HSE06 gives the W-Zn pair (W_In–Zn_Ga) in IGZO (InGaZnO4) in P2/m (Ga and Zn ordered in rows, charge +1, spin 1/2, on the In site with 6 O at a mean 2.19 Å, about C1 symmetry, nucleus: Ga with 5 O at 1.84 to 2.12 Å, 3.63 Å from the atom with the most spin) a nuclear quadrupole coupling constant (NQCC) of gallium-69 of 29.0 MHz, an EFG asymmetry parameter η of 0.53, a site spin magnetisation (Voronoi-cell integration) of 0.003 electrons, a l = 0 projected spin population in the atom's PAW sphere of 0.002 electrons, an integrated p spin density inside the atomic PAW sphere of 0.002 electrons and a N_d↑ − N_d↓ in the atom's PAW sphere of 0.001 electrons. binary-encounter-Bethe (BEB) theory on G0W0 levels//ωB97X-D3(BJ) gives gaseous Hf(SH)2 (name: bis(sulfanyl)hafnium) (remark: not checked against measurements) an electron-impact total ionization cross section (TICS) at 8 eV of 0.235 Å², an electron-impact total ionization cross section (TICS) at 10 eV of 0.985 Å², an electron-impact total ionization cross section (TICS) at 12 eV of 2.41 Å², an electron-impact total ionization cross section (TICS) at 15 eV of 4.93 Å², an electron-impact total ionization cross section (TICS) at 20 eV of 8.41 Å² and an electron-impact total ionization cross section (TICS) at 30 eV of 12.3 Å². rev-vdW-DF2 predicts that the band of the bend of OH bonded to Si (mixed with the motion of the slab's own bonds; 2 modes per cell) at the reacting site after the step O-MoCl4* + BEt3 → O-MoEtCl3* + BEt2Cl (earlier: MoCl5 binds at O-H and loses Cl as HCl) on α-cristobalite SiO2(101) surface with 4.9 single silanol groups per nm² (1.6 nm² cell) (remark: not checked against measurements; the product may have lower forms; less sure, as it couples to atoms that were held) has an integrated IR absorption intensity per cell, polarised along the surface normal of 45 km/mol. HSE06 predicts that Sb on N's site in wurtzite AlN in P63mc (charge +1, spin 1/2, about C3v symmetry, nucleus: Al with 4 N at 1.88 to 1.89 Å, 4.56 Å from the atom with the most spin, mean of 6 alike) (remark: the isotropic part lacks core polarization) has a smallest-magnitude principal component of A(²⁷Al) of 0.00 MHz, an intermediate-magnitude principal value of the ²⁷Al hyperfine tensor of 0.29 MHz and a principal ²⁷Al hyperfine coupling of largest magnitude of 1.20 MHz. HSE06 + one-dimensional multiphonon theory predicts that bismuth replacing aluminum in α-aluminum(III) oxide in R-3c (net spin 1 μB at charge +1 and 0 μB at charge 0) (remark: such values missed their lab check badly, and real capture can be far faster) has a hole capture cross-section σ_p at 300 K via direct multiphonon emission, defect charge q = 0 before capture of 2.8e-20 cm², a hole capture cross-section σ_p at 150 K via direct multiphonon emission, defect charge q = 0 before capture of 1.4e-20 cm², a hole capture cross-section σ_p at 450 K via direct multiphonon emission, defect charge q = 0 before capture of 8.7e-20 cm², a C_p (300 K, direct multiphonon capture, defect charge q = 0 before capture) of 2.3e-13 cm³/s and an E_a(σ_p) near 300 K, q = 0 before capture of 0.05 eV. r2SCAN with a full core hole predicts that an O atom (neighbours Zn at 1.95 Å (which has 4 O), Zn at 1.99 Å (4 O), Zn at 2.01 Å (4 O), Zn at 2.11 Å (4 O)) in In-Ga-Zn oxide (amorphous, 1:3:6 metal atomic ratio) (defect-free, quenched sample 6, 1 eV broadening, energy scale calibrated to ZnO's measured peak) (remark: such values missed their lab check; a learned potential made the glass) has an O K-edge XAS peak position (5th of 5 peaks) of 546.6 eV. HSE06 on r2SCAN geometries predicts that an O atom (bonded to 2 Ga and 2 Zn; to 2 Ga and 1 Zn without the defect; 2.60 Å from the defect) at an O vacancy holding one H (charge -1; as H on metal; the missing O was bonded to 2 Ga and 1 Zn; nearest metals Ga at 1.4 Å, Zn at 1.8 Å, Ga at 2.2 Å, Ga at 3.1 Å and Ga at 3.2 Å) in amorphous Ga-Zn oxide (Ga:Zn = 2:1) (remark: such values missed their lab check; a learned potential made the glass; metals trap two of the electrons) has a C_Q(¹⁷O) of 3.47 MHz. HSE06 predicts that K on the Sc site (K_Sc) in cubic scandia in Ia-3 (on the 8a site with 6 O neighbours at a mean 2.12 Å) (remark: a charge may not be stable; the host's gap may be too narrow) has a (-/2-) CTL above the VBM of 1.10 eV and a (-/2-) CTL below the CBM of 4.61 eV. HSE06 on r2SCAN geometries predicts that Cd-doped Ge (Fd-3m, 6.8×10²⁰ cm⁻³, 1.56 at.% substitutional Cd) (periodic array of neutral dopants, at the undoped r2SCAN lattice, no spin-orbit coupling, conduction band edge taken at L) (remark: this method missed its lab check) has an absorption-edge upshift ΔE (undoped host + jellium, same hole concentration p) of 0.837 eV, an optical mass of the pristine host at the same hole density with compensating jellium of 0.315 mₑ and an unscreened plasma energy of the pristine host with as many holes and a uniform compensating background charge of 2.45 eV. rev-vdW-DF2 predicts that the reaction Mo(CH2CHCH2)Cp(CO)2* → Mo(CH2CHCH2)Cp(CO)* + CO* on Mo(110) precovered with 4.6 O per nm² (1.75 nm² cell) (remark: this method missed its lab check on clean surfaces' barriers) has a barrier height from the adsorbed reactant to the transition state of 0.38 eV. r2SCAN predicts that V_Si near the nitrided SiO2/4H-SiC interface on the polar faces (0.6 Å into the 4H-SiC from interface 1, the Si face, (0001), of 4H-SiC against nitrided SiO2, at a site bonded to 3 C + 1 N) (remark: one site in one model; one charge is only metastable; the same calculation in HSE06 missed its lab check) has a -2/-3 trap level above the valence band edge of 4H-SiC of 2.61 eV and a -3/-4 trap level above the valence band edge of 4H-SiC of 2.93 eV. PBEsol on r2SCAN geometries gives vacancy-assisted Fe migration in titanium diboride (TiB2) in P6/mmm (on Ti's site, paired with a vacancy of Ti) (remark: not checked against measurements; may not be converged with the cell's size) an E_b(solute–vacancy), with E_b > 0 for attraction of 0.12 eV. r2SCAN gives an O atom (bonded to 3 Zn; to 4 Zn without the defect; 1.65 Å from the defect) at interstitial H (charge +1; as a hydroxyl; nearest metals Zn at 2.4 Å, Zn at 2.5 Å, Zn at 2.5 Å, Zn at 2.6 Å and Zn at 2.6 Å) in amorphous gallium zinc oxide with an atomic Ga:Zn ratio of 1:5 (remark: such values missed their lab check; a learned potential made the glass) a C_Q(¹⁷O) of 3.68 MHz and an EFG asymmetry parameter η of 0.82. r2SCAN+rVV10//rev-vdW-DF2 gives the reaction SiCl* + H* → HCl* + Si* on Si-terminated tetragonal MoSi2(112) precovered with 14.5 O per nm² (1.24 nm² cell) (remark: the same calculation in rev-vdW-DF2 missed its lab check on clean surfaces' barriers; the surface itself rearranges; the layer rearranges into a higher form than its reference, and a lower one may exist; the layer has a lower arrangement that the search missed; the barrier may be too high, as the path starts above the reactants' lowest state; may include a further rebuilding of the surface) an E_TS − E(separately adsorbed products) of 1.95 eV. HSE06 gives Hg on the Ga site (Hg_Ga) in zinc-blende gallium phosphide (charge 0, spin 1/2, about Cs symmetry, nucleus: P with 4 Ga at 2.36 Å, 7.84 Å from the atom with the most spin, mean of 2 alike) (remark: probably depends on the cell's size; sensitive to the k-mesh; the isotropic part lacks core polarization) an isotropic ³¹P hyperfine coupling constant of 7.84 MHz and a ³¹P anisotropic hyperfine coupling constant b (A∥ = a + 2b) of 9.53 MHz. PBE0-D3(BJ)//ωB97X-D3(BJ) predicts that the gas-phase ion-pair formation e⁻ + SbCl2(NEt2) → SbCl(NEt2)⁺ + Cl⁻ + e⁻ (remark: not checked against measurements) has a thermodynamic energy threshold E_thr at 0 K of 6.58 eV.